Calculated properties

crystal & space group & case & functional & remark & result \\
\hline
orthorhombic NiHf$_2$C & Cmcm, No. 63 & - & r2SCAN+rVV10 & - & density of states within about 0.2 eV of the Fermi level 0.386 states/eV per atom \\
orthorhombic Ge$_2$Si$_5$C & Amm2, No. 38 & V$_\text{Si}^{0}$ (site 3 of 4), 32-atom cell & PBEsol & - & density of states within about 0.4 eV of the Fermi level 0.181 states/eV per atom \\
stannite Cu2CdSnS4 & I-42m & Si substituting for Cu, 1 in 8 & r2SCAN+SOC & doubtful: it includes the strain energy of another functional's geometry & substitution energy 2.08 eV \\
Sc2MoSi2 & P4/mbm & (100) surface, 10.0 Å film & LDA & doubtful: it includes the strain energy of another functional's geometry & surface energy 2.51 J/m2 \\